{"compound": "hexagonal aluminum nitride", "space_group": "P6₃mc", "system": "wurtzite phase, tensile loading in the [0001] direction under 4 GPa constant confining pressure, remaining stresses relaxed, stress and strain measured from the hydrostatically compressed state", "method": "r2SCAN", "deformation enthalpy at 1% elongation [meV per atom]": 1.1, "deformation enthalpy at 2.5% elongation [meV per atom]": 7.2, "deformation enthalpy at 5% elongation [meV per atom]": 29.0, "deformation enthalpy at 7.5% elongation [meV per atom]": 65.4, "deformation enthalpy at 10% elongation [meV per atom]": 115.1, "deformation enthalpy at 12.5% elongation [meV per atom]": 176.1}
{"compound": "Ta", "space_group": "Im-3m", "system": "under a constant hydrostatic tension of 2 GPa, in tension along [100], other stresses relaxed, stress and strain counted from the hydrostatic state", "method": "r2SCAN", "deformation enthalpy at 15% elongation [meV per atom]": 127.9, "deformation enthalpy at 16.4% elongation [meV per atom]": 146.8, "deformation enthalpy at 17.5% elongation [meV per atom]": 161.5, "deformation enthalpy at 18.1% elongation [meV per atom]": 169.5, "deformation enthalpy at 18.8% elongation [meV per atom]": 177.4, "deformation enthalpy at 20% elongation [meV per atom]": 192.2}
{"compound": "hexagonal ruthenium", "space_group": "P6₃/mmc", "system": "relaxed (0001)[11̄00] shear, constant hydrostatic P = 4 GPa, stress and strain measured from the pressurized state", "method": "r2SCAN", "strain enthalpy ΔH at shear strain γ = 1.4% [meV per atom]": 1.7, "strain enthalpy ΔH at shear strain γ = 3.5% [meV per atom]": 10.4, "strain enthalpy ΔH at shear strain γ = 7% [meV per atom]": 40.6, "strain enthalpy ΔH at shear strain γ = 10.5% [meV per atom]": 86.2, "strain enthalpy ΔH at shear strain γ = 12.2% [meV per atom]": 112.4, "strain enthalpy ΔH at shear strain γ = 14% [meV per atom]": 139.3}
{"compound": "cubic gallium arsenide", "space_group": "F4̄3m", "system": "relaxed (111)[112̄] shear, constant hydrostatic P = 4 GPa, stress and strain measured from the pressurized state", "method": "r2SCAN", "strain enthalpy ΔH at shear strain γ = 21% [meV per atom]": 93.2, "strain enthalpy ΔH at shear strain γ = 24.5% [meV per atom]": 120.7, "strain enthalpy ΔH at shear strain γ = 28% [meV per atom]": 149.4, "strain enthalpy ΔH at shear strain γ = 31.5% [meV per atom]": 178.7, "strain enthalpy ΔH at shear strain γ = 35% [meV per atom]": 208.1, "strain enthalpy ΔH at shear strain γ = 38.5% [meV per atom]": 236.9}
{"compound": "cubic aluminum", "space_group": "Fm3̄m", "system": "[111] tensile test at a constant confining pressure of 4 GPa, other stresses relaxed, stress and strain measured from the hydrostatically compressed state", "method": "r2SCAN", "deformation enthalpy at 1% elongation [meV per atom]": 0.7, "deformation enthalpy at 2.5% elongation [meV per atom]": 4.2, "deformation enthalpy at 5% elongation [meV per atom]": 15.8, "deformation enthalpy at 7.5% elongation [meV per atom]": 33.6, "deformation enthalpy at 10% elongation [meV per atom]": 56.5, "deformation enthalpy at 12.5% elongation [meV per atom]": 83.5}
{"compound": "cubic titanium nitride", "space_group": "Fm3̄m", "system": "relaxed (110)[11̄0] shear, constant hydrostatic P = 8 GPa, stress and strain measured from the pressurized state", "method": "r2SCAN", "strain enthalpy ΔH at shear strain γ = 1.4% [meV per atom]": 1.6, "strain enthalpy ΔH at shear strain γ = 3.5% [meV per atom]": 9.8, "strain enthalpy ΔH at shear strain γ = 7% [meV per atom]": 38.1, "strain enthalpy ΔH at shear strain γ = 10.5% [meV per atom]": 83.2}
{"compound": "Cu", "space_group": "Fm-3m", "system": "under a constant hydrostatic pressure of 4 GPa, in tension along [100], other stresses relaxed, stress and strain counted from the hydrostatic state", "method": "r2SCAN", "remark": "past the first instability in r2SCAN", "deformation enthalpy at 25% elongation [meV per atom]": 227.7, "deformation enthalpy at 27.5% elongation [meV per atom]": 271.0, "deformation enthalpy at 30% elongation [meV per atom]": 316.5, "deformation enthalpy at 32.5% elongation [meV per atom]": 363.3, "deformation enthalpy at 35% elongation [meV per atom]": 411.0, "deformation enthalpy at 37.5% elongation [meV per atom]": 458.9}
{"compound": "cubic carbon", "space_group": "Fd3̄m", "system": "relaxed (111)[112̄] shear, constant hydrostatic P = 8 GPa, stress and strain measured from the pressurized state", "method": "r2SCAN", "strain enthalpy ΔH at shear strain γ = 21% [meV per atom]": 351.2, "strain enthalpy ΔH at shear strain γ = 24.5% [meV per atom]": 460.8, "strain enthalpy ΔH at shear strain γ = 28% [meV per atom]": 577.5, "strain enthalpy ΔH at shear strain γ = 31.5% [meV per atom]": 698.8, "strain enthalpy ΔH at shear strain γ = 32.6% [meV per atom]": 735.6, "strain enthalpy ΔH at shear strain γ = 33.2% [meV per atom]": 757.7}
{"compound": "W", "space_group": "Im-3m", "system": "under a constant hydrostatic pressure of 4 GPa, in tension along [111], other stresses relaxed, stress and strain counted from the hydrostatic state", "method": "r2SCAN", "deformation enthalpy at 30% elongation [meV per atom]": 845.5}
{"compound": "RuAl", "space_group": "Pm-3m", "system": "under a constant hydrostatic tension of 2 GPa, in tension along [111], other stresses relaxed, stress and strain counted from the hydrostatic state", "method": "r2SCAN", "remark": "run without spin, though a magnetic state lies lower at the highest stress", "deformation enthalpy at 1% elongation [meV per atom]": 1.3, "deformation enthalpy at 2.5% elongation [meV per atom]": 7.7, "deformation enthalpy at 5% elongation [meV per atom]": 28.3, "deformation enthalpy at 7.5% elongation [meV per atom]": 58.8, "deformation enthalpy at 10% elongation [meV per atom]": 96.2, "deformation enthalpy at 12.5% elongation [meV per atom]": 138.2}
{"compound": "cubic cobalt disilicide", "space_group": "Fm3̄m", "system": "fluorite phase, constant 2 GPa hydrostatic tensile prestress, uniaxial tension along [111] with all other stresses relaxed, stress and strain measured from the prestressed state", "method": "r2SCAN", "remark": "the structure may change to another form before the highest stress", "deformation enthalpy at 22.5% elongation [meV per atom]": 270.8}
{"compound": "cubic rhodium", "space_group": "Fm3̄m", "system": "constant hydrostatic P = −2 GPa, (111)[112̄] shear, other σ_ij relaxed, stress and strain referenced to the state under P alone", "method": "r2SCAN", "strain enthalpy ΔH at shear strain γ = 1.4% [meV per atom]": 1.2, "strain enthalpy ΔH at shear strain γ = 3.5% [meV per atom]": 7.2, "strain enthalpy ΔH at shear strain γ = 7% [meV per atom]": 27.4, "strain enthalpy ΔH at shear strain γ = 10.5% [meV per atom]": 57.5, "strain enthalpy ΔH at shear strain γ = 12.2% [meV per atom]": 74.9, "strain enthalpy ΔH at shear strain γ = 14% [meV per atom]": 93.0}
{"compound": "cubic molybdenum", "space_group": "Im3̄m", "system": "relaxed (112)[1̄1̄1] shear, constant hydrostatic P = 8 GPa, stress and strain measured from the pressurized state", "method": "r2SCAN", "strain enthalpy ΔH at shear strain γ = 19.2% [meV per atom]": 218.4, "strain enthalpy ΔH at shear strain γ = 21% [meV per atom]": 248.3}
{"compound": "tetragonal tungsten disilicide", "space_group": "I4/mmm", "system": "C11b lattice, shear plane (110), shear direction [11̄1], 4 GPa isotropic pressure maintained, all other σ_ij relaxed, σ and ε taken from the pressurized state", "method": "r2SCAN", "strain enthalpy ΔH at shear strain γ = 21% [meV per atom]": 325.0, "strain enthalpy ΔH at shear strain γ = 24.5% [meV per atom]": 415.8, "strain enthalpy ΔH at shear strain γ = 28% [meV per atom]": 505.9}
{"compound": "cubic germanium", "space_group": "Fd3̄m", "system": "relaxed (111)[112̄] shear, constant hydrostatic P = 8 GPa, stress and strain measured from the pressurized state", "method": "r2SCAN", "strain enthalpy ΔH at shear strain γ = 21% [meV per atom]": 103.8, "strain enthalpy ΔH at shear strain γ = 24.5% [meV per atom]": 130.7, "strain enthalpy ΔH at shear strain γ = 28% [meV per atom]": 157.4}